{"formula": "barium silver zinc arsenide BaAgZnAs2", "sg": "#119", "xc": "DFT-r2SCAN", "calculated bandgap [eV]": 0.00}
{"formula": "CuHg2GaSe4", "sg": "I-42m", "xc": "DFT-HSE06", "calculated bandgap [eV]": 0.48}
{"formula": "CaCrGe2O6", "sg": "#14", "xc": "DFT-HSE06", "calculated bandgap [eV]": 2.09}
{"formula": "scandium zirconium antimonide ScZrSb2", "sg": "#166", "xc": "r2SCAN+rVV10", "calculated bandgap [eV]": 0.00}
{"formula": "strontium aluminum sulfide SrAl2S4", "sg": "#97", "xc": "DFT-HSE06", "calculated bandgap [eV]": 4.95}
{"formula": "barium calcium zinc oxide BaCaZnO3", "sg": "#63", "xc": "DFT-r2SCAN", "calculated bandgap [eV]": 3.36}
{"formula": "silver manganese fluoride AgMnF4", "sg": "#14", "xc": "DFT-HSE06", "calculated bandgap [eV]": 2.92}
{"formula": "Na4P4O12·4H2O", "sg": "#2", "xc": "DFT-HSE06", "calculated bandgap [eV]": 7.12}